DFT results

ZrTiC2 [R-3m, no. 166], neutral Ti-on-Zr antisite defect, 28-atom cell, from the pure elements by PBE => formation energy 0.20 eV
Mo4S3Te5 [Pm, no. 6], neutral Te vacancy (site 1 of 5), 24-atom cell, from the pure elements by PET-OMat-S (machine-learned potential) (remark: doubtful: it includes the strain energy of another functional's geometry) => formation energy 2.33 eV
Co2Pd [Immm, no. 71], neutral Co-on-Pd antisite defect, 27-atom cell, Co-rich by PBEsol => formation energy 0.21 eV
Sn4S5Te3 [Cm, no. 8], neutral S vacancy (site 2 of 4), 24-atom cell, from the pure elements by PET-OMat-S (machine-learned potential) => formation energy 0.90 eV
SnGe2SiO8 [C2/m, no. 12], neutral Sn-on-Ge antisite defect, 36-atom cell, from the pure elements by LDA => formation energy 0.56 eV
Sn3GeS4Se4 [P-3m1, no. 164], neutral Kr interstitial defect, 36-atom cell, from the pure elements by rev-vdW-DF2 => formation energy 1.68 eV
GeSi3O8 [Immm], neutral Si vacancy (site 1 of 2), 36-atom cell, from the pure elements by revPBE+D3(BJ) (remark: doubtful: it includes the strain energy of another functional's geometry) => formation energy 13.55 eV
HfZr2TiO8 [I-4, no. 82], neutral Zr vacancy (4-fold site), 24-atom cell, from the pure elements by PBE => formation energy 15.83 eV
In2Al5AsSb6 [P1, no. 1], neutral In vacancy (site 2 of 2), 28-atom cell, from the pure elements by PBEsol => formation energy 2.29 eV
SnGeSi2O8 [Pm], neutral O vacancy (site 7 of 8), 48-atom cell, from the pure elements by r2SCAN => formation energy 3.67 eV
Ba5Ge3 [P4/ncc, no. 130], neutral Ge self-interstitial, 32-atom cell, Ba-rich by rev-vdW-DF2 (remark: doubtful: it includes the strain energy of another functional's geometry) => formation energy 1.89 eV
Mg2ZnO3 [P2/m], neutral O vacancy (site 4 of 4), 48-atom cell, from the pure elements by r2SCAN => formation energy 6.20 eV